DFT results

Within MVS, Na2SnSTe2 [P3m1] (cell parameters taken from Ag2SnSTe2) is found to have a density of states within about 0.2 eV of the Fermi energy of 0.451 states/eV per atom.